Calculated properties

Tl2Lu3AsSe4 (R-3m) | r²SCAN+rVV10 | atomic volume: 26.6 Å³/atom
Rb2Ag3Au2 (R-3m) | DFT (r2SCAN) | formation energy from the elements: -0.11 eV per atom